Computed values

We ran DFT (LDA) on tetragonal HfO2 (+1.5% biaxial strain in the (001) plane) and found that its lowest optical phonon at the zone centre (negative if imaginary) is 77.43 cm⁻¹ and its mean electronic relative permittivity is 5.181. Experimentally, unstrained HfO2 (phase not stated) has an electronic permittivity of 4 (refractive index squared).
When dhcp Al (space group P6_3/mmc, hexagonal) (+3% biaxial strain in the (0001) plane) is calculated with DFT (PBEsol), the lowest optical phonon at the zone centre (negative if imaginary) is 93.28 cm⁻¹.
We ran DFT (r2SCAN) on cubic TiGeO4 (space group F-43m, cubic) and found that its lowest optical phonon at the zone centre (negative if imaginary) is -49.21 cm⁻¹.
We ran DFT (PBEsol) on tetragonal HfZrO4 (space group P-4m2, tetragonal) (at 16 GPa) and found that its lowest optical phonon at the zone centre (negative if imaginary) is 140.2 cm⁻¹.
When palmierite-type Sr3V2O8 (+1.2% uniaxial strain along [0001]) is calculated with DFT (PBEsol), the lowest optical phonon at the zone centre (negative if imaginary) is -75.63 cm⁻¹, the mean electronic relative permittivity is 3.916, the long-wavelength refractive index (mean over directions) is 1.979 and the birefringence (extraordinary less ordinary index) is 0.011.
We ran SevenNet-0 (machine-learned potential) on cubic Cs2LiSbI6 (space group Fm-3m, cubic) (-0.75% biaxial strain in the (001) plane) and found that its lowest optical phonon at the zone centre (negative if imaginary) is -53.82 cm⁻¹.
We ran PBE+D3(BJ) on GaS (space group R-3m) (+1.2% biaxial strain in the (0001) plane) and found that its lowest optical phonon at the zone centre (negative if imaginary) is 70.49 cm⁻¹.
When rhombohedral ScInN2 (space group R-3m, rhombohedral) (-1.2% uniaxial strain along [1-100]) is calculated with DFT (PBE), the lowest optical phonon at the zone centre (negative if imaginary) is 121.7 cm⁻¹ and the mean electronic relative permittivity is 9.187.
When tetragonal GeSi9 (space group I-4, tetragonal) is calculated with PET-OMat-S (machine-learned potential), the lowest optical phonon at the zone centre (negative if imaginary) is 153.5 cm⁻¹.
We ran PET-OMAD-S (machine-learned potential) on rhombohedral ZrSn3Te8 (space group R-3m, rhombohedral) and found that its lowest optical phonon at the zone centre (negative if imaginary) is 11.79 cm⁻¹.
We ran DFT (PBE) on trigonal Cd3SSe2 (space group P-3m1, trigonal) and found that its lowest optical phonon at the zone centre (negative if imaginary) is -29.06 cm⁻¹.
When InN (-1.5% uniaxial strain along [0001], other dimensions held) is calculated with GFN1-xTB (tight binding), the lowest optical phonon at the zone centre (negative if imaginary) is 66.59 cm⁻¹.
We ran PET-MAD-S 1.6 (machine-learned potential) on CoNiSi4 (space group P4/mmm) and found that its lowest optical phonon at the zone centre (negative if imaginary) is 195.5 cm⁻¹.
We ran DFT (PBEsol) on tetragonal YAgTe2 (space group P-42_1m, tetragonal) (+1% uniaxial strain along [110]) and found that its lowest optical phonon at the zone centre (negative if imaginary) is 44.13 cm⁻¹.
We ran MACE-MPA-0 (machine-learned potential) on tetragonal NiCuAl2 (space group P4/mmm, tetragonal) (-3% biaxial strain in the (110) plane) and found that its lowest optical phonon at the zone centre (negative if imaginary) is 133.3 cm⁻¹.
We ran DFT (PBEsol) on hexagonal WMo2N3 (space group P-6m2, hexagonal) and found that its lowest optical phonon at the zone centre (negative if imaginary) is 89.85 cm⁻¹.